Calculations on Ba1 K1 Pb4 (F-43m) with r2SCAN yield a Vzz at the K nucleus of 0.00 ×10²¹ V/m², a Vzz at the Ba nucleus of 0.00 ×10²¹ V/m², a Vzz at the Pb nucleus of 27.1 ×10²¹ V/m² and a η of the EFG at Pb of 0.00. Calculations on Co1 Ni2 O6 Sb1 (P1) with r²SCAN+U yield a mean net atomic charge of Ni from Bader analysis of 1.33 e, a mean net atomic charge of Co from Bader analysis of 1.77 e, a mean net atomic charge of Sb from Bader analysis of 3.02 e and a mean net atomic charge of O from Bader analysis of -1.24 e. With r²SCAN+rVV10, we obtain for In4Sb3Se (I-42m) a reflectivity (450 nm) of 41 %, a reflectivity (550 nm) of 38 %, a reflectivity (633 nm) of 33 % and a reflectivity (650 nm) of 32 %. With r2SCAN, we obtain for Cm2O2S (P-3m1) a theoretical electronic band gap of 2.8 eV. Calculations on rubidium hexachlorotechnetate(IV) (Fm-3m) with r²SCAN+rVV10 yield an avg. Bader vol. (Rb) of 26.5 Å³, an avg. Bader vol. (Tc) of 12.2 Å³ and an avg. Bader vol. (Cl) of 29.1 Å³. Calculations on Ag6PdF8 (P-31m) with r2SCAN yield a bulk elastic modulus of 60 GPa. Calculations on Hf4ZrMo (C2/m) with r2SCAN yield a formation enthalpy of 0.0 eV atom⁻¹. Calculations on Al1 Cu1 Hg2 Se4 (I-4) with r²SCAN+rVV10 yield an occupied Se 4p band centre relative to the VBM of -3.28 eV.